First-principles data

| Compound | Space group | Case | Theory | Theoretical band gap [eV] |
|---|---|---|---|---|
| Ga1 In1 Te2 | P3m1 | -1.2% biaxial strain in the (0001) plane | DFT-LDA | 0.3 |
| Ag1 Br6 Ca2 Li1 | R3 | - | PBEsol+D3(BJ) | 3.5 |
| As1 S2 Sc1 | P1 | - | MGGAC | 1.8 |
| Ta5Mo | P-3m1 | - | HSEsol+SOC | 0.0 |